ScGa3N4 (Cm), Ga(N) defect, site at 0.31 0 0.3, multiplicity 2, Wyckoff letter a by r2SCAN with HSE06 band edges (remark: further charges may be stable) => trap level E_t − E_v (+/0) 1.95 eV, trap depth E_c − E_t (+/0) 1.44 eV, trap level E_t − E_v (0/-) 2.54 eV, trap depth E_c − E_t (0/-) 0.84 eV, trap level E_t − E_v (-/2-) 2.98 eV, trap depth E_c − E_t (-/2-) 0.41 eV
hexagonal cesium cadmium bromide, Pr(Cd) defect by r2SCAN+rVV10 with HSE06 band edges (remark: 4f levels left out) => trap level E_t − E_v (+/0) 3.26 eV, trap depth E_c − E_t (+/0) 0.86 eV, trap level E_t − E_v (0/-) 3.26 eV, trap depth E_c − E_t (0/-) 0.86 eV
C12H10Dy2O16 (P-1), V(O) defect, Wyckoff 2i, at 0.02 0.82 0.51 in direct coordinates by HSE06 (remark: 4f levels left out) => trap level E_t − E_v (2+/0) 2.17 eV, trap depth E_c − E_t (2+/0) 2.54 eV
TaRuAs (F-43m), V(Ru) defect by r2SCAN with HSE06 band edges => trap level E_t − E_v (2+/+) 1.04 eV, trap depth E_c − E_t (2+/+) 0.29 eV
monoclinic hafnium oxide, V(O)-H(i) pair by PBE0 => trap level E_t − E_v (-/2-) 5.84 eV
CoSbS3 (Pnma), Co(i) defect by HSE06 => trap level E_t − E_v (2+/+) 0.36 eV, trap depth E_c − E_t (2+/+) 0.69 eV
Y2MoO3(SeO3)3 (P-1), Y(Mo) defect by DD-RSH-CAM => trap level E_t − E_v (2+/-) 2.66 eV, trap depth E_c − E_t (2+/-) 2.71 eV, trap level E_t − E_v (-/3-) 4.10 eV, trap depth E_c − E_t (-/3-) 1.27 eV
Ba2Mg(BO3)2 (R-3m), H(i) defect by HSE06 => trap level E_t − E_v (+/-) 3.44 eV, trap depth E_c − E_t (+/-) 3.17 eV